Computed values

Arsenic on the sulfur site (AsS) (site 2 of 4) in MoTaS₂Te₂ (P3m1, #156) (site fraction 1/12) was studied in HISS, where its net spin magnetisation per cell equals 5.761 μB and its maximum local spin moment equals 0.507 μB. Within HSE, Rb13Ba2Au5Br10 (P1) (close pair) is found to have a theoretical widest gap in the density of states around EF of 3.045 eV and a theoretical E_gap (HOMO-LUMO) of 0.000 eV. Within r²SCAN+rVV10, WSnS2Se2 (Cm) is found to have a N(E) within ~0.2 eV of EF of 0.307 states/eV per atom. Within r²SCAN, the (111) surface of Fe2Rh6B (Fm-3m) (4.5 Å film) is found to have a total magnetic moment per atom of 1.19 μB per atom. Within r²SCAN, a (10-10)-cut slab of AgLaCs₂I₆ (about 7 Å thick, with chlorine in place of the outermost iodine) is found to have an electron affinity (EA) of 2.00 eV. Chlorine on the phosphorus site (ClP) (9-fold site) in Co₆MgP₄ (P-6m2, #187) (site fraction 1/12) was studied in GGA-PBEsol, where its N(E) within ~0.4 eV of EF equals 0.625 states/eV per atom. An ultrathin sheet of GeBiSbTe₄ (C2/m, #12) (1 ML) was studied in r²SCAN+rVV10 (remark: doubtful: two programs disagree under rev-vdW-DF2), where its energy of cleavage equals 0.30 J/m2. A neutral cobalt-on-lithium antisite (CoLi) in CoLiNa₂H₆ (P-3m1, #164) (60-site supercell) was studied in LDA+U+SOC, where its net spin magnetisation per cell equals 1.997 μB, its maximum local spin moment equals 1.775 μB and its maximum absolute site-resolved orbital moment m_orb equals 0.121 μB. Within HSE, a (010)-cut slab of IrBa₃O₆ (roughly 12 angstroms thick, using the ordered phase's crystallographic axes) (remark: not the ground state) is found to have a maximum local spin moment of 1.447 μB. Within r²SCAN, Pd₃Ir₂ (R-3m, #166) is found to have a unit-cell parameter a of 2.745 angstrom, a c of 33.52 angstrom, a mass density of 16.03 g/cc, an average nearest-neighbor distance of 2.706 angstrom and a shortest interatomic distance d_min of 2.648 angstrom. Within SevenNet-l3i5 (machine-learned potential), a neutral gold-on-platinum antisite (AuPt) (site 1 of 3) in Zn₂AuPt₅ (Pbam, #55) (relative to the pure elements, supercell of 32 atoms) is found to have a defect formation energy of 0.30 eV. Ag₈Pd (I4/mmm, #139) was studied in HSE, where its theoretical band gap equals 0.00 eV. A (010) slab of CuNiYLa (Amm2, #38) (3.8 Å thick film) was studied in GGA-PBEsol, where its work function equals 2.72 eV. Zirconium on the aluminum site (ZrAl) in cubic aluminum nitride (F-43m, #216) (site fraction 1/27) was studied in TASK (remark: doubtful), where its net spin magnetisation per cell equals 0.322 μB and its maximum local spin moment equals 0.057 μB. Zirconium on the hafnium site (ZrHf) (site 1 of 3) in ZnRh₄Hf₅ (P4/mmm, #123) (site fraction 1/20) was studied in r²SCAN+D3(BJ)+SOC, where its N(E) within ~0.4 eV of EF equals 0.707 states/eV per atom. A (11-20) slab of ZnVSrF₆ (P312, #149) (10.8 Å thick film) was studied in HSE, where its average nearest-neighbor distance equals 2.058 angstrom, its slab thickness between the outermost nuclei equals 9.969 angstrom and its shortest interatomic distance d_min equals 1.908 angstrom. Within r²SCAN, RuNbC (P4/nmm, #129) is found to have a volume per atom of 12.3 Å^3/atom. Within GGA-PBEsol, manganese on the iron site (MnFe) in potassium ferrite (KFeO₂) (I-42d, #122) (site fraction 1/8) is found to have a theoretical widest gap in the density of states around EF of 0.785 eV and a theoretical E_gap (HOMO-LUMO) of 0.785 eV. The (100) surface of In2GaP2As (I-4m2) (4.1 Å film) was studied in LDA, where its electron affinity (EA) equals 3.98 eV. Within r²SCAN, a (11-20) slab of In₂Sc₂S (R-3m, #166) (8.7 Å thick film) is found to have a work function of 3.12 eV. Within HSE, a (001)-cut slab of Al₈Rh₂Fe (thickness ≈ 11 Å, indices referred to the ordered cell, Si substituted for the outermost Al) is found to have a theoretical band gap of 0.00 eV. Within OFR2, bismuth on the beryllium site (BiBe) in B3 beryllium selenide (site fraction 1/27) (remark: doubtful: it includes the strain energy of another functional's geometry) is found to have an energy of substitution of 4.97 eV. Within HSE, a (11-20) slab of MoZnN₂ (P6₃mc, #186) (5.8 Å thick film) is found to have an IP of 3.95 eV. Within GGA-PBEsol, Sr3Cu2In4 (C2/m) is found to have a N(E) within ~0.2 eV of EF of 0.504 states/eV per atom, a Hill shear modulus of 24.44 GPa, a Young's modulus (Voigt–Reuss–Hill average) of 61.42 GPa, a νH of 0.257, a longitudinal sound velocity vl (polycrystalline) of 3.528 km/s and a speed of sound (shear waves, polycrystal) of 2.019 km/s.